Simulation summary

compound & symmetry & theory & average of the 2 shortest interatomic distances from the S site [Å] \\
\hline
SrGaTaS$_5$ & C2/c, #15 & r²SCAN & 2.375 \\